Within B2GP-PLYP-D3(BJ)//ωB97X-D3(BJ), gas-phase negative ion formation via e⁻ + NbI$_4$ → NbI$_3$ + I⁻ (remark: not checked against measurements) is found to have a 0 K thermochemical threshold energy of 0.22 eV.

gas-phase negative ion formation via e⁻ + GeFCl$_2$ → GeCl$_2$⁻ + F was studied in B2GP-PLYP-D3(BJ)//ωB97X-D3(BJ) (remark: not checked against measurements), where its 0 K thermochemical threshold energy equals 1.73 eV.